DFT results

At the r2SCAN+rVV10 level, the (101) surface plane of chalcopyrite SnZnAs2 (remark: may be polar) shows a surface energy γ of 0.93 J m⁻².

According to r2SCAN, the (100) surface plane of Co2SiO4 in Fd-3m has a surface energy γ of 1.18 J m⁻².

At the r2SCAN level, the (310) surface plane of MoHf2Si2 in P4/mbm shows a surface energy γ of 2.50 J m⁻².

According to r2SCAN+rVV10, the (100) surface plane of Sn3Ti2O10 in Cmm2 has a surface energy γ of 1.27 J m⁻².

At the r2SCAN level, the (010) surface of Sc6Ni5Ru in Cmmm (no spin) shows a surface energy γ of 1.46 J m⁻².

According to r2SCAN, the (113) surface plane of ZnPt5As in P4/mmm has a surface energy γ of 1.43 J m⁻².

According to r2SCAN, the (201) surface of RuTeSe in P213 has a surface energy γ of 1.23 J m⁻².

At the r2SCAN+rVV10 level, the (310) surface of Ti3Pt in Pm-3n shows a surface energy γ of 2.54 J m⁻².

At the r2SCAN level, the (001) surface of LaAg3Au in P21/m shows a surface energy γ of 0.95 J m⁻².

According to r2SCAN, the (310) surface plane of HfGe2O6 in C2/c has a surface energy γ of 1.11 J m⁻².

According to r2SCAN, the (100) surface plane of Gd4O7BCl in P21/c has a surface energy γ of 0.74 J m⁻².

According to r2SCAN, the (210) surface plane of AuReNb6 in Pm-3 has a surface energy γ of 2.62 J m⁻².

According to r2SCAN, the (20-1) surface plane of BeGeAsP in Cc has a surface energy γ of 1.02 J m⁻².

According to r2SCAN, the (121) surface plane of Zn2Gd in Imma has a surface energy γ of 1.10 J m⁻².

According to r2SCAN, the (0001) surface plane of AlHf4C2N in P63mc has a surface energy γ of 2.13 J m⁻².

According to r2SCAN, the (10-11) surface of ErRhSn in P-62m has a surface energy γ of 1.36 J m⁻².

At the r2SCAN level, the (114) surface of CaSb2S2F4 in I4/mmm (remark: perhaps lowered by a distortion) shows a surface energy γ of 0.27 J m⁻².

According to r2SCAN, the (21-31) surface plane of TcAg6F12 in R-3 has a surface energy γ of 0.29 J m⁻².

According to r2SCAN, the (103) surface plane of ordered MgTe0.5S0.5 in I-42d has a surface energy γ of 0.57 J m⁻².

At the r2SCAN level, the (100) surface plane of NiMo3 in Pm-3n (no spin) shows a surface energy γ of 3.04 J m⁻².

According to r2SCAN, the (10-11) surface plane of Co8VY3 in R3m has a surface energy γ of 1.64 J m⁻².

According to r2SCAN, the (111) surface of Ag2P3 in C2/m has a surface energy γ of 0.64 J m⁻².

According to r2SCAN+rVV10, the (110) surface of SrIn2S4 in Pnma has a surface energy γ of 0.82 J m⁻².

According to r2SCAN, the (001) surface plane of WV4Ti in C2/m has a surface energy γ of 2.57 J m⁻².

According to r2SCAN, the (001) surface plane of Pd6UY in P4/mmm has a surface energy γ of 1.60 J m⁻².

According to r2SCAN+rVV10, the (10-11) surface plane of GaMn2C MAX phase in P63/mmc has a surface energy γ of 1.88 J m⁻².

At the r2SCAN level, the (100) surface plane of ZrLu2O5 in Cmcm shows a surface energy γ of 1.03 J m⁻².

At the r2SCAN level, the (106) surface plane of GaZnAgTe3 in I-42d shows a surface energy γ of 0.33 J m⁻².

At the r2SCAN level, the (100) surface of BaZn11 in I41/amd shows a surface energy γ of 0.97 J m⁻².

At the r2SCAN level, the (111) surface plane of SnYGe in Cmcm shows a surface energy γ of 0.83 J m⁻².

According to r2SCAN, the (010) surface plane of PtCuAsSe2 in Cmc21 has a surface energy γ of 0.45 J m⁻².

At the r2SCAN level, the (001) surface plane of CoNdSi2 in Cmcm (no spin) shows a surface energy γ of 1.51 J m⁻².